Calculations on ZnCAs2 (R-3m) with PBEsol+D3(BJ) yield a density of states within about 0.2 eV of the Fermi energy of 0.444 states/eV per atom and a mean Fermi velocity ⟨vF⟩ of 7.441 10⁵ m/s. With DFT (PBEsol), we obtain for Dy2CuAu (Fm-3m) (+4.5% shear strain between [110] and [001]) a computed energy gap of 0.00 eV. Calculations on Na₂CuAs (Cmcm, orthorhombic) (under uniaxial strain of +2% in the [001] direction) with r2SCAN meta-GGA yield a V/N of 20.9 Å³/atom. With vdW-DF-cx, we obtain for Li4Zr2Se3S3 (Cm) a computed energy gap of 0.88 eV. Calculations on LaAlBr₆ (Fm3̄m, cubic) with AM05 yield a formation energy per atom of -1.47 eV per atom. Calculations on LaIr2Al2 (I4/mmm) with r²SCAN+SOC yield a density of states within about 0.2 eV of the Fermi energy of 0.504 states/eV per atom. With HSE06 hybrid DFT, we obtain for B2 RhAl (-3% biaxial strain parallel to (110)) a lowest zone-center optical phonon frequency (negative if imaginary) of 269.1 1/cm. Calculations on ZnGa₂SeSTe₂ (P1, triclinic) (-2% biaxial strain parallel to (100)) with r2SCAN meta-GGA yield a static relative permittivity of 10.7.